{"compound": "amorphous In-Ga-O with In:Ga = 1:2", "system": "O atom (neighbours Ga at 1.86 Å (which has 4 O), Ga at 1.90 Å (5 O), In at 2.07 Å (5 O); 3.8 Å from the defect) at an O vacancy (charge 0; the missing O was bonded to 1 In and 2 Ga; nearest metals Ga at 1.7 Å, In at 1.8 Å, Ga at 2.4 Å, Ga at 3.4 Å and Ga at 3.4 Å)", "method": "r2SCAN with a full core hole", "remark": "such values missed their lab check; a learned potential made the glass; it may ionize in a larger cell", "shift of the onset of the O K-edge absorption (relative to the same atom without the defect) [eV]": 0.33, "shift of the centroid of the O K-edge absorption (relative to the same atom without the defect) [eV]": -0.19}
{"compound": "In2O3 with an amorphous structure", "system": "O atom (neighbours In at 2.11 Å (which has 6 O), In at 2.13 Å (6 O), In at 2.20 Å (5 O), In at 2.35 Å (6 O); 2.3 Å from the defect) at an O vacancy (charge +2; the missing O was bonded to 4 In; nearest metals In at 2.1 Å, In at 2.3 Å, In at 2.6 Å, In at 2.7 Å and In at 3.3 Å)", "method": "LAK with a full core hole on r2SCAN geometries", "remark": "such values missed their lab check; a learned potential made the glass", "shift of the onset of the O K-edge absorption (relative to the same atom without the defect) [eV]": -0.08, "shift of the centroid of the O K-edge absorption (relative to the same atom without the defect) [eV]": 0.18}